SiO2 on the polar faces of 4H-SiC, Si atom (bonded to 1 O at 1.64 Å and 3 C at 1.88 to 1.90 Å; 4.1 Å from the defect's centre; 0.7 Å into the 4H-SiC from the interface at the Si face (0001) of 4H-SiC) at interstitial H (charge +1; 4.5 Å into the 4H-SiC from the interface at the Si face (0001) of 4H-SiC) in a stack by PBEsol ΔSCF on HSE06 geometries (remark: atoms' shifts narrowly missed their lab check; one small model of the interface; the frozen core made Si's shifts 12% too large in test molecules) => defect-induced shift in the Si 2p binding energy of the same atom 0.35 eV, Si 2p initial-state shift referenced to the same atom without the defect 0.36 eV, screening part of the defect-induced Si 2p core-level shift (same atom, with vs. without the defect) -0.01 eV
(001)Si/SiO2 structure (model no. 4), mean line of the regular Si atoms inside the amorphous SiO2 in a stack by HSE06 ΔSCF (remark: one small model of the interface; the frozen core made Si's shifts 12% too large in test molecules; includes this model's interface dipole) => Si 2p core-level shift with respect to the mean binding energy in the silicon interior 4.06 eV